Calculated properties

DFT (r2SCAN) run on CdAg₂GeO₄ (space group I4̄) finished: ΔHf = -1.02 eV/atom
r²SCAN+SOC run on TbNaS₂ (space group R3̄m), negative charge carriers (e⁻) finished: maximum PF/τ at room temperature = 12 ×10¹⁰ W/(m K² s), maximum PF/τ at 600 K = 34 ×10¹⁰ W/(m K² s), maximum PF/τ at 900 K = 62 ×10¹⁰ W/(m K² s)
r²SCAN+SOC run on MgCd3O4 (space group Cmmm) (remark: The undoped crystal's own electrons and holes change the coefficient by 10 μV/K or more up to 10¹⁸ per cm³ at 600 K and up to 10¹⁹ at 900 K, and the second set's often at heavier doping and lower temperature too. Those values, of which some even have their sign reversed, hang on the gap, and on giving electrons and holes the same relaxation time. r2SCAN usually makes a gap too narrow. HSE06 gives these bands a gap of 1.33 eV) finished: intrinsic c-axis thermopower at room temperature = -610 μV K⁻¹, intrinsic c-axis thermopower at 600 K = -235 μV K⁻¹, intrinsic c-axis thermopower at 900 K = -131 μV K⁻¹
r²SCAN+SOC run on ScRbS₂ (space group R3̄m), p-type carriers finished: absolute Seebeck coefficient S(T = 300 K) at doping level N = 1e+18 cm⁻³ = 528 μV K⁻¹, absolute Seebeck coefficient S(T = 300 K) at doping level N = 1e+19 cm⁻³ = 335 μV K⁻¹, absolute Seebeck coefficient S(T = 300 K) at doping level N = 1e+20 cm⁻³ = 172 μV K⁻¹, absolute Seebeck coefficient S(T = 300 K) at doping level N = 1e+21 cm⁻³ = 41 μV K⁻¹
r²SCAN+rVV10 run on InBi₃S₆ (space group R3m) finished: highest lattice vibrational frequency = 299 cm⁻¹, highest zone-center longitudinal optical phonon frequency = 279 cm⁻¹, phonon band center = 155 cm⁻¹, Debye temperature from the mean lattice vibrational frequency = 298 K, largest frequency gap in the phonon band structure = 0 cm⁻¹, ZPVE = 28.9 meV/atom
r²SCAN+SOC run on Ru₃Y₂Ge₅ (space group Ibam) (remark: The undoped crystal's own electrons and holes change the coefficient by 10 μV/K or more up to 10²⁰ per cm³ at 300 K, up to 10²¹ at 600 K and up to 10²¹ at 900 K, and the second set's often at heavier doping and lower temperature too. Those values hang on the overlap, and on giving electrons and holes the same relaxation time. HSE06 gives these bands no gap) finished: intrinsic Seebeck coefficient at room temperature with DOS scattering = 0 μV K⁻¹, intrinsic Seebeck coefficient at 600 K with DOS scattering = 1 μV K⁻¹, intrinsic Seebeck coefficient at 900 K with DOS scattering = 2 μV K⁻¹
r²SCAN+rVV10 and r²SCAN run on Al₂GeTe (space group I4̄2d) finished: largest longitudinal component of the piezoelectric stress tensor in any direction = 0.21 C m⁻², largest longitudinal piezoelectric modulus d = 2.6 pC/N, maximum shear piezoelectric response d_shear = 4.5 pC/N, absolute hydrostatic piezoelectric constant dh = 0.0 pC/N, largest longitudinal open-circuit electric field per unit uniaxial stress = 23.3 mV m/N, highest electromechanical coupling constant K² (thickness mode) = 0.4 %
r²SCAN+rVV10 and r²SCAN run on NH₄BAsO₄F (space group Cc) (remark: signs depend on the cell's orientation) finished: piezoelectric coefficient e31 = 0.09 C m⁻², piezoelectric coefficient e32 = 0.02 C m⁻², piezoelectric coefficient e33 = 0.18 C m⁻², piezoelectric coefficient e35 = 0.04 C m⁻²
HSE06+SOC run on ordered Bi₂Se₂.₅S₀.₅ (space group C2/m), p-type carriers finished: absolute Seebeck coefficient S(T = 600 K) at doping level N = 1e+18 cm⁻³ = -94 μV K⁻¹, absolute Seebeck coefficient S(T = 600 K) at doping level N = 1e+19 cm⁻³ = -69 μV K⁻¹, absolute Seebeck coefficient S(T = 600 K) at doping level N = 1e+20 cm⁻³ = 147 μV K⁻¹, absolute Seebeck coefficient S(T = 600 K) at doping level N = 1e+21 cm⁻³ = 112 μV K⁻¹
HSE06+SOC run on ottemannite Sn₂S₃ (space group Pnma), p-type carriers finished: maximum PF/τ at room temperature = 8.3 ×10¹⁰ W/(m K² s), maximum PF/τ at 600 K = 17 ×10¹⁰ W/(m K² s), maximum PF/τ at 900 K = 25 ×10¹⁰ W/(m K² s)
DFT (r2SCAN) run on Zn₃Cu₂Zr (space group P6/mmm) finished: (1/ρ)(dρ/dT) at room temperature = 0.35 % per K, volume resistivity at 77 K = 5.1 micro-ohm cm, 8 nm wire resistivity at room temperature along the best of three axes = 29 micro-ohm cm, 300 K current-weighted mean free path of conduction electrons = 6.7 nm, Drude relaxation time at room temperature = 9.1 fs, electronic contribution to the thermal conductivity at room temperature (Wiedemann–Franz law) = 29 W/m-K
r²SCAN+rVV10 run on CuKS (space group Pnma), 300 K finished: phononic part of the thermal conductivity = 1.7 W/m-K, lattice thermal conductivity κ_pure of isotopically pure material = 1.7 W/m-K, polycrystalline lattice thermal conductivity (100 nm grain size) = 1.4 W/m-K, phonon thermal diffusivity = 1.2 mm²/s, isochoric volumetric heat capacity = 1.35 MJ/(m³ K), anharmonic phonon line width in % of frequency (heat-capacity-weighted average) = 3.9
DFT (r2SCAN) run on ordered ZnSiSb₀.₅As₁.₅ (space group C2) finished: largest longitudinal component of the piezoelectric stress tensor in any direction = 0.13 C m⁻², largest longitudinal piezoelectric modulus d = 1.1 pC/N, maximum shear piezoelectric response d_shear = 3.0 pC/N, absolute hydrostatic piezoelectric constant dh = 0.0 pC/N, largest longitudinal open-circuit electric field per unit uniaxial stress = 9.2 mV m/N, highest electromechanical coupling constant K² (thickness mode) = 0.1 %
HSE06+SOC run on BeZnS₂ (space group Pna2₁), negative charge carriers (e⁻) finished: absolute Seebeck coefficient S(T = 900 K) at doping level N = 1e+18 cm⁻³ = -736 μV K⁻¹, absolute Seebeck coefficient S(T = 900 K) at doping level N = 1e+19 cm⁻³ = -538 μV K⁻¹, absolute Seebeck coefficient S(T = 900 K) at doping level N = 1e+20 cm⁻³ = -342 μV K⁻¹, absolute Seebeck coefficient S(T = 900 K) at doping level N = 1e+21 cm⁻³ = -160 μV K⁻¹
DFT (r2SCAN) run on eta-Mn₃N₂, 600 K finished: 3rd-order/2nd-order force ratio in percent for thermal displacements with classical statistics = 24, percent of heat-carrying phonon scattering due to four-phonon processes = 21, wave-like tunneling share of κL in percent = 2
DFT (r2SCAN) run on AgAsS₂ (space group R3̄) finished: optical permittivity ε_opt = 7.74, ionic contribution to the dielectric constant = 3.77, refractive index n = 2.78, birefringence Δn = 0.466, sub-bandgap reflectance = 0.222, electronic polarizability αe = 14.6 Å³ per formula unit [lab value: refractive index 2.6 (trechmannite, at 671 nm, lithium light), size of the birefringence 0.05 (trechmannite, at 589 nm)]